Within HSE06 (partly with r2SCAN force constants) + T-matrix and Boltzmann transport, N-site F (F_N) in wurtzite gallium mononitride [P6₃mc] (charge +2, no free-carrier scattering, averaged over directions) (remark: the same calculation in r2SCAN missed its lab check on dopants that give free carriers; the defect's scattering is probably a little low) is found to have a threshold defect concentration (lowering the lattice thermal conductivity at 300 K by 10%) of 5.5e+18 cm⁻³ and a threshold defect concentration (lowering the lattice thermal conductivity at 300 K by 50%) of 9.7e+19 cm⁻³.
In-site B (B_In) in IGZO [R3m] (ordered model, neutral, B relaxed off the site, like an interstitial beside a vacancy, averaged over directions) was studied in HSE06 (partly with r2SCAN force constants) + T-matrix and Boltzmann transport (remark: the same calculation in r2SCAN missed its lab check; the real, disordered material conducts heat much less well), where its threshold defect concentration (lowering the lattice thermal conductivity at 300 K by 10%) equals 1.5e+19 cm⁻³ and its threshold defect concentration (lowering the lattice thermal conductivity at 300 K by 50%) equals 2.5e+20 cm⁻³.
Within HSE06 (partly with r2SCAN force constants) + T-matrix and Boltzmann transport, In-site Sn (Sn_In) in ZB indium monoarsenide (charge +1, no free-carrier scattering) (remark: the same calculation in r2SCAN missed its lab check on dopants that give free carriers; the defect's scattering is probably a little low) is found to have a threshold defect concentration (lowering the lattice thermal conductivity at 300 K by 10%) of 1.5e+20 cm⁻³.
Within r2SCAN + T-matrix and Boltzmann transport, P-site Cl (Cl_P) in cubic gallium monophosphide (charge +2, no free-carrier scattering) (remark: this method missed its lab check on dopants that give free carriers; the defect's scattering is probably a little low) is found to have a threshold defect concentration (lowering the lattice thermal conductivity at 300 K by 10%) of 1.7e+18 cm⁻³ and a threshold defect concentration (lowering the lattice thermal conductivity at 300 K by 50%) of 3.4e+19 cm⁻³.
C on O's site in alpha-Al2O3 [R-3c] (charge -2, no free-carrier scattering, averaged over directions) was studied in HSE06 (partly with r2SCAN force constants) + T-matrix and Boltzmann transport (remark: the same calculation in r2SCAN missed its lab check on dopants that give free carriers; the defect's scattering is probably a little low; the change in the bonds probably reaches beyond the atoms calculated), where its threshold defect concentration (lowering the lattice thermal conductivity at 300 K by 10%) equals 6.7e+19 cm⁻³.
An Er atom occupying a C lattice site in 4H-carborundum (4H structure, Er displaced from the quasi-cubic C site on relaxation, defect charge +2, 1 unpaired spin, no electron-phonon scattering, orientational average) was studied in PBEsol (partly with r2SCAN force constants) + T-matrix and Boltzmann transport (remark: the same calculation in r2SCAN missed its lab check on dopants that give free carriers; the defect's scattering is probably a little low; leaves out scattering by the defect's spin or reorientation; from a small supercell, whose images affect the defect strongly), where its threshold defect concentration (lowering the lattice thermal conductivity at 300 K by 10%) equals 6.5e+17 cm⁻³ and its threshold defect concentration (lowering the lattice thermal conductivity at 300 K by 50%) equals 1.2e+19 cm⁻³.
Within PBEsol (partly with r2SCAN force constants) + T-matrix and Boltzmann transport, O-site N (N_O) in monoclinic gallium sesquioxide (threefold (two tetrahedral Ga neighbors) O site, neutral, 1 unpaired electron, averaged over directions) (remark: the same calculation in r2SCAN missed its lab check; leaves out scattering by the defect's spin or reorientation) is found to have a threshold defect concentration (lowering the lattice thermal conductivity at 300 K by 10%) of 4.9e+20 cm⁻³.
Within HSE06 (partly with r2SCAN force constants) + T-matrix and Boltzmann transport, Cd on In's site in zinc-blende InP [F-43m] (charge -1, no free-carrier scattering) (remark: the same calculation in r2SCAN missed its lab check on dopants that give free carriers; the defect's scattering is probably a little low) is found to have a threshold defect concentration (lowering the lattice thermal conductivity at 300 K by 10%) of 2e+19 cm⁻³ and a threshold defect concentration (lowering the lattice thermal conductivity at 300 K by 50%) of 3.5e+20 cm⁻³.
Within PBEsol (partly with r2SCAN force constants) + T-matrix and Boltzmann transport, C on Si's site in zinc-blende GeSi [F-43m] (ordered model, neutral) (remark: the same calculation in r2SCAN missed its lab check; the real, disordered material conducts heat much less well) is found to have a threshold defect concentration (lowering the lattice thermal conductivity at 300 K by 10%) of 2e+19 cm⁻³ and a threshold defect concentration (lowering the lattice thermal conductivity at 300 K by 50%) of 4.1e+20 cm⁻³.
Ge on Be's site in wurtzite BeO [P63mc] (charge +2, no free-carrier scattering, averaged over directions) was studied in HSE06 (partly with r2SCAN force constants) + T-matrix and Boltzmann transport (remark: the same calculation in r2SCAN missed its lab check on dopants that give free carriers; the defect's scattering is probably a little low), where its threshold defect concentration (lowering the lattice thermal conductivity at 300 K by 10%) equals 5.4e+18 cm⁻³ and its threshold defect concentration (lowering the lattice thermal conductivity at 300 K by 50%) equals 6.5e+19 cm⁻³.
Mg-site P (P_Mg) in rock salt magnesium monoxide (charge +3, no free-carrier scattering) was studied in r2SCAN + T-matrix and Boltzmann transport (remark: this method missed its lab check on dopants that give free carriers; the defect's scattering is probably a little low), where its threshold defect concentration (lowering the lattice thermal conductivity at 300 K by 10%) equals 3.4e+19 cm⁻³ and its threshold defect concentration (lowering the lattice thermal conductivity at 300 K by 50%) equals 6.7e+20 cm⁻³.
As on N's site in beta-Si3N4 [P63/m] (6h N site, charge +2, As relaxed off the site, like an interstitial beside a vacancy, no free-carrier scattering, averaged over directions) was studied in HSE06 (partly with r2SCAN force constants) + T-matrix and Boltzmann transport (remark: the same calculation in r2SCAN missed its lab check on dopants that give free carriers; the defect's scattering is probably a little low; this method makes the pure crystal's conductivity far too high; a defect's relative effect may be much too large), where its threshold defect concentration (lowering the lattice thermal conductivity at 300 K by 10%) equals 1.9e+18 cm⁻³ and its threshold defect concentration (lowering the lattice thermal conductivity at 300 K by 50%) equals 2.8e+19 cm⁻³.
Within PBEsol (partly with r2SCAN force constants) + T-matrix and Boltzmann transport, As-site B (B_As) in B3 aluminium arsenide (charge -2, no free-carrier scattering) (remark: the same calculation in r2SCAN missed its lab check on dopants that give free carriers; the defect's scattering is probably a little low) is found to have a threshold defect concentration (lowering the lattice thermal conductivity at 300 K by 10%) of 1e+19 cm⁻³ and a threshold defect concentration (lowering the lattice thermal conductivity at 300 K by 50%) of 1.6e+20 cm⁻³.
Y on Al's site in zinc-blende AlP [F-43m] (neutral) was studied in HSE06 (partly with r2SCAN force constants) + T-matrix and Boltzmann transport (remark: the same calculation in r2SCAN missed its lab check; from a small supercell, whose images affect the defect strongly), where its threshold defect concentration (lowering the lattice thermal conductivity at 300 K by 10%) equals 2.1e+18 cm⁻³ and its threshold defect concentration (lowering the lattice thermal conductivity at 300 K by 50%) equals 5.8e+19 cm⁻³.
Within HSE06 (partly with r2SCAN force constants) + T-matrix and Boltzmann transport, O-site P (P_O) in wurtzite zinc monoxide [P6₃mc] (neutral, 1 unpaired electron, averaged over directions) (remark: the same calculation in r2SCAN missed its lab check; leaves out scattering by the defect's spin or reorientation; the change in the bonds probably reaches beyond the atoms calculated) is found to have a threshold defect concentration (lowering the lattice thermal conductivity at 300 K by 10%) of 7.8e+18 cm⁻³ and a threshold defect concentration (lowering the lattice thermal conductivity at 300 K by 50%) of 1.3e+20 cm⁻³.
A substitutional F impurity (F_Si) in elemental silicon-I (charge +1, F relaxed off the site, no free-carrier scattering) was studied in HSE06 (partly with r2SCAN force constants) + T-matrix and Boltzmann transport (remark: the same calculation in r2SCAN missed its lab check on dopants that give free carriers; from a small supercell, whose images affect the defect strongly; rough, as an atom is too loosely held to be harmonic; rough, as it relaxed to another structure than r2SCAN's; that move may be an artifact of one k-point; rough, as its distortion may be an artifact of one k-point), where its threshold defect concentration (lowering the lattice thermal conductivity at 300 K by 10%) equals 4.8e+17 cm⁻³ and its threshold defect concentration (lowering the lattice thermal conductivity at 300 K by 50%) equals 1.2e+19 cm⁻³.